compound; space group; method; result
CsAuO₂; Cmcm, no. 63; r2SCAN; ΔE(VB1–VB2) 0.00 eV
C₁₀H₈CdN₆S₂; Cmce, no. 64; r2SCAN+rVV10; CBM effective mass 2.60 mₑ
CaMn₆Ge₆; Immm, no. 71; r2SCAN; "first-neighbor distance r(Ge–Ge) 2.48 Å; Mn–Ge nearest-neighbor distance 2.53 Å; Ca–Ge nearest-neighbor distance 2.82 Å"
Sc₂Au₄Zn₅; Fmmm, no. 69; r2SCAN; "first-neighbor distance r(Zn–Zn) 2.52 Å; Au–Zn nearest-neighbor distance 2.58 Å; Sc–Au nearest-neighbor distance 2.94 Å"
CaPd₃Cu₂; P6/mmm, no. 191; r2SCAN; "Ca-3d N(EF) per eV per Ca atom 0.11; Pd-4d N(EF) per eV per Pd atom 0.37; Cu-3d N(EF) per eV per Cu atom 0.11"
PdAu₂Ga₈; C2/m, no. 12; r2SCAN; "volume-normalized absorption cross section of a small nanosphere in water (400–700 nm) 9.7 μm²/μm³; volume-normalized absorption cross section of a small nanosphere in water (700–1350 nm) 2.2 μm²/μm³"
Pd₃Au₂In₈; Cmmm, no. 65; r2SCAN; "bandwidth of hyperbolic dispersion 0.00 eV; mean ε2 over 800–2500 nm (interband only, no Drude term) 41"
RuOF3; P212121; r2SCAN; CBM effective mass 9.10 mₑ